Computed values

With transition-state theory with Eckart tunneling on CCSD(T)//ωB97X-D3(BJ), we obtain for the gas-phase ligand exchange MoO2I2 + SiH2Cl2 → MoH(O)2I + SiHCl2I (remark: not checked against measurements; its basis overbinds saddles with such heavy atoms, so the barrier is probably too low) a log10 of the rate constant in cm³ molecule⁻¹ s⁻¹ (100 °C, high-pressure limit) of -31.1, a log10 of the rate constant in cm³ molecule⁻¹ s⁻¹ (200 °C, high-pressure limit) of -27.8, a log10 of the rate constant in cm³ molecule⁻¹ s⁻¹ (300 °C, high-pressure limit) of -25.6 and a log10 of the rate constant in cm³ molecule⁻¹ s⁻¹ (400 °C, high-pressure limit) of -24.1. With DD-RSH-CAM, we obtain for the point defect Bi_Si in GeSi3 (P-4m2) (ordered alloy, Wyckoff position 2g with 2 Si and 2 Ge neighbors at an average distance of 2.38 Å) (remark: a further charge may be stable; this method missed its lab check) a highest stable charge of 1 e and a lowest stable charge of 0.00 e. With optB88-vdW//rev-vdW-DF2, we obtain for adsorbed SiHI3 on Ni/Si-terminated NiSi(111) (remark: the same calculation in rev-vdW-DF2 missed its lab check on binding energies) a harmonic free energy of adsorption at 10 Pa (200 °C) of 0.44 eV, a harmonic free energy of adsorption at 10 Pa (300 °C) of 0.70 eV and a harmonic free energy of adsorption at 10 Pa (400 °C) of 0.96 eV. With HSE06, we obtain for the (Ga_Si + C_O) complex in low quartz (SiO2) (charge 0, spin 1/2, about C1 symmetry, nucleus: C with 1 O at 1.38 Å, 1 Si at 1.83 Å and 1 Ga at 1.89 Å, part of the defect and with the most spin) a principal ¹³C hyperfine value (smallest in size) of 21.0 MHz, a principal ¹³C hyperfine value (middle in size) of 26.8 MHz, a principal ¹³C hyperfine value (largest in size) of 239 MHz and a core-polarization part of the isotropic ¹³C hyperfine coupling of -83.6 MHz.